| crystal | symmetry | system | theory | result |
|---|---|---|---|---|
| rutile titanium dioxide | - | biaxially strained by +0.5% in the (001) plane | r²SCAN | strain energy 0.612 meV atom⁻¹; average of the two in-plane principal stresses (tension taken as positive) 1.881 GPa |
| trigonal CdMgS4Zn2 | #156 | biaxially strained by +2% in the (0001) plane | SevenNet-0 (machine-learned potential) | strain energy 5.618 meV atom⁻¹; average of the two in-plane principal stresses (tension taken as positive) 1.964 GPa |
| marcasite-type ruthenium diarsenide | #58 | (001) biaxial strain, ε_∥ = +2.4%, ε_⊥ = 0 | MACE-MPA-0 (machine-learned potential) | strain energy 24.61 meV atom⁻¹; average of the two in-plane principal stresses (tension taken as positive) 8.843 GPa |
| α-sodium disulfide | #189 | uniaxially strained by -1% along [1-100] | PET-MAD-S 1.6 (machine-learned potential) | strain energy 0.256 meV atom⁻¹; uniaxial stress (tension positive) -0.398 GPa |
| hexagonal BeSiZr | #194 | biaxially strained by -1.5% in the (10-10) plane | CHGNet 0.3.0 (machine-learned potential) | strain energy 3.452 meV atom⁻¹; average of the two in-plane principal stresses (tension taken as positive) -2.562 GPa |
| rhombohedral Cd3MgSe7Zn3 | #160 | biaxially strained by +1.5% in the (0001) plane | PET-OMat-S (machine-learned potential) | strain energy 3.344 meV atom⁻¹; average of the two in-plane principal stresses (tension taken as positive) 1.298 GPa |
| Mg6ZnO7 | R-3m | +1.6% uniaxial strain along [0001] | PET-OMAD-S+D3(BJ) (machine-learned potential) | strain energy 2.419 meV atom⁻¹; uniaxial stress (tension positive) 5.348 GPa |
| GeSi2N4 | R3m | +3% uniaxial strain along [0001], other dimensions held | GGA-PBE | strain energy 15.36 meV atom⁻¹; uniaxial stress (tension positive) 17.68 GPa |